Calculated properties

Q: What does r²SCAN give for tetragonal Pt2NiGe (I4/mcm, no. 140)?
A: The linear strain along a (%) per 1% increase in volume is 0.31 and the Δc/c (%) per 1% ΔV/V is 0.37.

Task: estimate the r²SCAN result for CuMoO4-III.
Answer: linear strain along a (%) per 1% increase in volume 0.54, axial strain εb (%) at a volume strain of 1% 0.17 and Δc/c (%) per 1% ΔV/V 0.46